vacuum-separated Hf0.5Zr0.5O2 (100) slab containing 6 cation planes and constructed from the non-centrosymmetric orthorhombic structure (space group Pca2_1), polar axis [001], Hf planes alternating with Zr planes, O → 2 F substitution at a coverage of 2 per 26 Å² on each surface / r²SCAN+rVV10 (remark: not checked against measurements) / vertical distance from cation layer 1 to cation layer 2, counted from the surface with positive bound charge: 2.646 angstrom / vertical distance from cation layer 2 to cation layer 3, counted from the surface with positive bound charge: 2.623 angstrom / vertical distance from cation layer 3 to cation layer 4, counted from the surface with positive bound charge: 2.623 angstrom / vertical distance from cation layer 4 to cation layer 5, counted from the surface with positive bound charge: 2.623 angstrom / vertical distance from cation layer 5 to cation layer 6, counted from the surface with positive bound charge: 2.652 angstrom
free-standing (011) slab of monoclinic (P21/c) ZrO2 with 8 cation layers, zero adsorbate coverage / r²SCAN+rVV10 (remark: not checked against measurements) / out-of-plane distance between metal-ion layers 1 and 2, numbered from each free surface and averaged over the two: 1.286 angstrom / out-of-plane distance between metal-ion layers 2 and 3, numbered from each free surface and averaged over the two: 2.273 angstrom / out-of-plane distance between metal-ion layers 3 and 4, numbered from each free surface and averaged over the two: 1.496 angstrom / out-of-plane distance between metal-ion layers 4 and 5, numbered from each free surface and averaged over the two: 2.184 angstrom